Simulation summary

the surface reaction Al(Me-amd)Cl(ads) → AlCl(ads) + Me-amd(ads) on RhAl(110) with mixed Al/Rh termination (Me-amd: N,N'-dimethylacetamidinate) was studied in rev-vdW-DF2, where its length of the breaking Al-N bond in the transition state equals 2.77 Å, its imaginary frequency of the transition state (magnitude, rigid slab) equals 70 cm⁻¹, its net charge on the adsorbate at the saddle point (Bader partitioning) equals 0.04 e and its ZPE correction to the forward barrier equals -0.01 eV.
Al/Ni-terminated NiAl(110): AlH(N(CH$_{3}$)$_{2}$)* -> AlH* + N(CH$_{3}$)$_{2}$* was studied in rev-vdW-DF2, where its length of the breaking Al-N bond in the transition state equals 2.89 Å, its imaginary frequency of the transition state (magnitude, rigid slab) equals 124 cm⁻¹, its net charge on the adsorbate at the saddle point (Bader partitioning) equals 0.14 e and its ZPE correction to the forward barrier equals -0.04 eV.
Within rev-vdW-DF2, the reaction AlH3(N(CH3)3)* → AlH3* + N(CH3)3* on Al-terminated θ-CuAl2(001) is found to have a length of the breaking Al-N bond in the transition state of 3.39 Å, an imaginary frequency of the transition state (magnitude, rigid slab) of 42 cm⁻¹, a net charge on the adsorbate at the saddle point (Bader partitioning) of -0.94 e and a ZPE correction to the forward barrier of -0.11 eV.
the reaction Al(N(CH3)2)Cl2* → AlCl2* + N(CH3)2* on Al/Sc-terminated Al3Sc(111) was studied in rev-vdW-DF2, where its length of the breaking Al-N bond in the transition state equals 2.98 Å, its imaginary frequency of the transition state (magnitude, rigid slab) equals 114 cm⁻¹, its net charge on the adsorbate at the saddle point (Bader partitioning) equals -1.44 e and its ZPE correction to the forward barrier equals -0.08 eV.
Within rev-vdW-DF2, the reaction Al(Me-amd)(CH3)2* → Al(CH3)2* + Me-amd* on Ru(10-11) (Me-amd: N,N'-dimethylacetamidinate) is found to have a length of the breaking Al-N bond in the transition state of 2.78 Å, an imaginary frequency of the transition state (magnitude, rigid slab) of 126 cm⁻¹, a net charge on the adsorbate at the saddle point (Bader partitioning) of 0.14 e and a ZPE correction to the forward barrier of -0.04 eV.
Within rev-vdW-DF2, the reaction Al(N(CH3)2)2F* → Al(N(CH3)2)F* + N(CH3)2* on Al-terminated γ-TiAl(110) is found to have a length of the breaking Al-N bond in the transition state of 2.90 Å, an imaginary frequency of the transition state (magnitude, rigid slab) of 124 cm⁻¹, a net charge on the adsorbate at the saddle point (Bader partitioning) of -1.38 e and a ZPE correction to the forward barrier of -0.03 eV.
Within rev-vdW-DF2, the loss of one N(CH$_{3}$)$_{2}$ ligand from Al(N(CH$_{3}$)$_{2}$)2(Cp)* to give Al(N(CH$_{3}$)$_{2}$)(Cp)* and N(CH$_{3}$)$_{2}$* on the Al/Ir termination of IrAl(110) is found to have a length of the breaking Al-N bond in the transition state of 2.47 Å, an imaginary frequency of the transition state (magnitude, rigid slab) of 294 cm⁻¹, a net charge on the adsorbate at the saddle point (Bader partitioning) of -0.27 e and a ZPE correction to the forward barrier of -0.06 eV.